First-principles data

Calculations on BaAl₂Hf₂O₈ (P-3) with SevenNet-l3i5 (machine-learned potential) yield a ΔH_f of -3.17 eV/atom. With PET-MAD-S 1.6 (machine-learned potential), we obtain for Pb2SnSiAs4 (I-4) a ΔH_f of 0.03 eV/atom. With BEEF-vdW, we obtain for IrPt4Ni3 (I4/mmm) a ΔH_f of -0.03 eV/atom. With r2SCAN, we obtain for Pb2Sn2STe3 (P4/mmm) a ΔH_f of -0.37 eV/atom. With PET-OMat-S (machine-learned potential), we obtain for LaRhP (I4₁md) a ΔH_f of -1.27 eV/atom. Calculations on Ga₂B₂As₃Sb (P3m1) with PET-OMat-S (machine-learned potential) yield a ΔH_f of 0.17 eV/atom. Calculations on Ca₂CrVO₆ (C2/m) with PBEsol yield a ΔH_f of -2.65 eV/atom. With mBEEF, we obtain for RuCu₂Al₃ (P-3m1) (remark: doubtful: it includes the strain energy of another functional's geometry) a ΔH_f of -0.52 eV/atom. With PET-OMAD-S+D3(BJ) (machine-learned potential), we obtain for Be2HgSe3 (Cc) a ΔH_f of -0.53 eV/atom. Calculations on K₂Ag₂TiSe₄ (C222) with LDA (remark: doubtful: it includes the strain energy of another functional's geometry) yield a ΔH_f of -0.87 eV/atom. With r2SCAN, we obtain for ordered In₀.₁₂₅Al₀.₈₇₅P₀.₂₅As₀.₇₅ (Pm) a ΔH_f of -0.62 eV/atom. Calculations on ordered Hf₀.₇₅Zr₀.₂₅Fe (I4/mmm) (I4/mmm order with 50% unlike pairs) with SevenNet-0 (machine-learned potential) yield a ΔH_f of -0.34 eV/atom. With r²SCAN+rVV10, we obtain for RuP4 (C2221) a ΔH_f of -0.51 eV/atom. Calculations on ordered Mg₀.₂₅Cd₀.₂₅Hg₀.₅Te (P4mm) with BEEF-vdW yield a ΔH_f of -0.22 eV/atom. Calculations on C₁₇H₁₅AsO₄ (P1) with r²SCAN+D3(BJ) yield a ΔH_f of -0.18 eV/atom. Calculations on CoNiPt2 (Pmm2) with PBEsol yield a ΔH_f of -0.09 eV/atom.